{"formula": "indium gallium zinc oxide InGaZnO4", "sg": "P2/m", "case": "substitutional N on the O site neighboring substitutional N on the O site, Ga and Zn ordered in rows, charge +3, spin 1/2, on the O site with 2 Ga and 2 Zn at a mean 1.99 Å and the O site with 1 Ga and 3 In at a mean 2.15 Å, about Cs symmetry, nucleus: O with 2 Ga at 1.83 to 1.89 Å and 2 Zn at 2.12 to 2.13 Å, 4.02 Å from the atom with the most spin", "xc": "HSE06", "Fermi contact hyperfine coupling a_iso of ¹⁷O [MHz]": -4.45, "anisotropic ¹⁷O hyperfine coupling constant b (A∥ = a + 2b) [MHz]": -2.88, "¹⁷O quadrupole coupling constant [MHz]": -2.78, "quadrupole asymmetry parameter": 0.54, "∫(ρ↑ − ρ↓) dV over the atom's Voronoi cell [electrons]": 0.015, "site-projected net spin of s character (PAW sphere) [electrons]": 0.001}
{"formula": "amorphous SiO2 with 4.1 OH/nm²", "case": "bis(acetylacetonato)dicarbonylruthenium adsorbed on a full inhibitor layer of bis(dimethylamino)dimethylsilane (bound by SiMe2(NMe2)2 + H* → SiC4H12N* + C2H7N; 2.1 per nm²), surface cell area 1.45 nm²", "xc": "HSE06-D3(BJ)//r2SCAN+rVV10", "remark": "not checked against measurements; one patch of a glass that a learned potential made; the slab has a lower form", "molecular adsorption energy (negative if bound) [eV]": -0.84}
{"formula": "hydroxylated monoclinic HfO2(-111), with 2.3 terminal OH and 2.3 bridging OH per nm²", "case": "surface Hf atom (bonded to 6 O, and to Cl of the adsorbate; 1.6 Å below the adsorbate-free surface's top heavy atom; one of 2 alike) beside intact adsorbed TaCl5, coverage 0.76 per nm²", "xc": "r2SCAN ΔSCF on r2SCAN+rVV10 geometries", "remark": "its lab check passed, but had no case like this; a bond of the surface opens; less sure for a transition metal in a compound", "Hf 4f7/2 core-level shift with respect to the substrate line [eV]": 0.21, "ΔBE_initial(Hf 4f7/2) vs. substrate peak [eV]": 0.22, "final-state contribution to the Hf 4f7/2 core-level shift relative to the substrate peak [eV]": -0.01}
{"formula": "bare ruthenium(0001)", "case": "reaction Ru(chd)(CO)3 → Ru(chd)(CO)3* (between the inhibitors; Ru(chd)(CO)3 = tricarbonyl(1,3-cyclohexadiene)ruthenium) at a full inhibitor layer of (dimethylamino)trimethylsilane (bound by SiMe3(NMe2) → SiC5H14N* + ½ H2; 1.9 per nm²), surface cell area 1.57 nm²", "xc": "optB88-vdW//r2SCAN+rVV10", "remark": "not checked against measurements; the inhibitors move aside, over an unknown barrier", "reaction energy from the separated reactants to the adsorbed products [eV]": -2.39}
{"formula": "bare Mo(110)", "case": "reaction MoOF4 → MoOF3* + F* at a full inhibitor layer of aniline (bound by aniline → C6H6N* + ½ H2; 2.6 per nm²), 1.54 nm² cell, gas at 10 Pa", "xc": "transition-state theory on r2SCAN+rVV10", "remark": "not checked against measurements; each molecule is taken to wait as the bound ion; the adsorbed precursor is ionized, so this holds only at about one per cell; the inhibitors move aside, over an unknown barrier; the product can fall back, so it assumes a further step that takes 1 s; the top may be a constrained point on the way into the layer; with estimated vibrations", "log10 of the net rate per site in s⁻¹ at 250 °C, ignoring competing reactions": -2.8, "log10 of the net rate per site in s⁻¹ at 400 °C, ignoring competing reactions": -2.5, "log10 of the net rate per site in s⁻¹ at 550 °C, ignoring competing reactions": -3.7}
{"formula": "Si(111), with one H on each top Si atom, after replacing 0.9 H per nm² by F", "case": "reaction H(surface) + HF(g) → F(surface) + H2(g), 1.15 nm² cell", "xc": "r2SCAN+rVV10", "remark": "this method missed its lab check on metals", "mean ΔE_rxn from zero up to this coverage [eV]": -1.03}